Simulation summary

## Mo2NaO5 in P-1
r2SCAN results
shear modulus of elasticity: 64 GPa
Young's modulus: 163 GPa

## VK2SbSe2S3 in P2_1/m
r2SCAN+rVV10 results
bulk modulus: 16 GPa